First-principles data

Calculations on a neutral Zn vacancy in Y6RhZn (C2/m) (32-atom cell) with PBEsol yield an average DOS within approximately ±0.4 eV of the Fermi level of 1.216 states/eV per atom.
With r²SCAN, we obtain for a neutral Sn monovacancy (V_{Sn}) (site 1 of 2) in Cd3ZnSn2O8 (Pm, no. 6) (28-atom host supercell, chemical potentials taken from the elemental phases) a formation energy E_f of 11.1 eV.
With MACE-MPA-0 (machine-learned potential), we obtain for the (001) surface of GeO2 (C2/m) (15.1 Å film) a specific surface energy of 0.6 J/m2.
With PBEsol, we obtain for neutral Mo on the Ag site (Mo_{Ag}) in Mo5Ag2 (I4/mmm, no. 139) (35-atom cell, Ag-rich growth conditions) a formation energy E_f of -1.0 eV.
Calculations on FeCo3Al4 (P4/mmm, no. 123) with mBEEF yield an average DOS within approximately ±0.4 eV of the Fermi level of 0.372 states/eV per atom, a spin polarisation near the Fermi level of -25.12 % and a maximum spin magnetic moment on a single atom of 0.383 μ_B.
With r²SCAN, we obtain for a (100)-oriented FePdNi3 surface (P-1, no. 2) (8.2 Å thick) a mean nearest-neighbour (NN) spacing of 2.414 angstrom, a film thickness t from the outermost nuclear positions of 7.308 angstrom and a shortest interatomic contact of 2.348 angstrom.
With HSE06+D3(BJ), we obtain for HfTiSe3Te (P2_1/m, no. 11) (remark: doubtful: the average over energy may be far from the value at the Fermi level itself, and can even change the other way) an average DOS within approximately ±0.4 eV of the Fermi level of 0.203 states/eV per atom.
Calculations on KIrF6 (R-3m, no. 166) with r2SCAN+rVV10 yield an enthalpy of formation of -2.1 eV per atom.
With PBEsol, we obtain for Au replacing Ga (Au_{Ga}) in chalcopyrite CuGaS2 (on 1 of 8 sublattice sites) (remark: doubtful) a net spin magnetic moment per cell of 0.478 μ_B and a maximum spin magnetic moment on a single atom of 0.038 μ_B.
Calculations on the (110) surface of MnAuAg (I4mm) (9.4 Å film) with HSEsol yield an E_vac − EF of 4.4 eV.
Calculations on the (110) surface of Sc5As4Se (I4/m) (18.1 Å film) with HSE06 yield a calculated energy gap of 0.0 eV.
With PBEsol, we obtain for the (110) surface of CrMn2Si (Fm-3m) (7.8 Å film) (remark: doubtful) an average DOS within approximately ±0.2 eV of the Fermi level of 0.905 states/eV per atom, a spin polarisation near the Fermi level of -29.41 % and a maximum spin magnetic moment on a single atom of 1.809 μ_B.